First-principles data

At the ωB97M-V//ωB97X-D3(BJ) level, gaseous Ru(EtCp)Me(CO)2 (name: dicarbonyl(ethylcyclopentadienyl)(methyl)ruthenium) shows a Ru 4d character of the orbital vacated on vertical ionization of 57 %, a C 2p character of the orbital vacated on vertical ionization of 29 %, an O 2p character of the orbital vacated on vertical ionization of 9 % and a r_rms of the orbital vacated on vertical ionisation of 1.8 Å.

According to ωB97M-V//ωB97X-D3(BJ), gaseous RuMeCl3 (name: trichloro(methyl)ruthenium) (remark: a ground state's spin is unsure) has a Ru 4d character of the orbital vacated on vertical ionization of 65 %, a Cl 3p character of the orbital vacated on vertical ionization of 32 % and a r_rms of the orbital vacated on vertical ionisation of 1.6 Å.

According to ωB97M-V//ωB97X-D3(BJ), gaseous Ru(CO)3(PMe3) (name: tricarbonyl(trimethylphosphine)ruthenium) has a Ru 4d character of the orbital vacated on vertical ionization of 60 %, a C 2p character of the orbital vacated on vertical ionization of 16 %, an O 2p character of the orbital vacated on vertical ionization of 12 %, a C 2s character of the orbital vacated on vertical ionization of 8 % and a r_rms of the orbital vacated on vertical ionisation of 1.7 Å.

At the ωB97M-V//ωB97X-D3(BJ) level, gaseous RuCl3Br (name: bromotrichlororuthenium) (remark: a ground state's spin is unsure) shows a Ru 4d character of the orbital vacated on vertical ionization of 54 %, a Cl 3p character of the orbital vacated on vertical ionization of 30 %, a Br 4p character of the orbital vacated on vertical ionization of 15 % and a r_rms of the orbital vacated on vertical ionisation of 1.8 Å.

According to ωB97M-V//ωB97X-D3(BJ), gaseous RuHF3 (name: trifluorohydridoruthenium) (remark: a ground state's spin is unsure) has a Ru 4d character of the orbital vacated on vertical ionization of 77 %, a F 2p character of the orbital vacated on vertical ionization of 22 % and a r_rms of the orbital vacated on vertical ionisation of 1.2 Å.

At the ωB97M-V//ωB97X-D3(BJ) level, gaseous RuH(CO)3 (name: tricarbonylhydridoruthenium) shows a Ru 4d character of the orbital vacated on vertical ionization of 88 %, an O 2p character of the orbital vacated on vertical ionization of 7 %, a C 2p character of the orbital vacated on vertical ionization of 5 % and a r_rms of the orbital vacated on vertical ionisation of 1.3 Å.

At the ωB97M-V//ωB97X-D3(BJ) level, gaseous Ru(dmae) (name: (2-dimethylaminoethoxo)ruthenium) (remark: a ground state's spin is unsure) shows a Ru 4d character of the orbital vacated on vertical ionization of 75 %, a Ru 5s character of the orbital vacated on vertical ionization of 17 %, an O 2p character of the orbital vacated on vertical ionization of 4 % and a r_rms of the orbital vacated on vertical ionisation of 1.4 Å.

According to ωB97M-V//ωB97X-D3(BJ), gaseous RuMeF2 (name: difluoro(methyl)ruthenium) has a Ru 4d character of the orbital vacated on vertical ionization of 94 % and a r_rms of the orbital vacated on vertical ionisation of 1.1 Å.